DFT results

crystal; symmetry; theory; result
AlB2-type hafnium diboride; P6/mmm; DFT-PBEsol; "density of states within about 0.4 eV of the Fermi level 0.095 states/eV per atom; Drude plasma energy (mean over directions) 4.722 eV; Drude plasma energy (in the basal plane) 4.789 eV; Drude plasma energy (along c) 4.585 eV; resistivity times mean free path, ρλ (mean over directions) 21.67 10⁻¹⁶ Ω m²; resistivity times mean free path, ρλ (in the basal plane) 21.06 10⁻¹⁶ Ω m²"
Se3Sn2Sr; P-3m1; TASK; calculated band gap 1.11 eV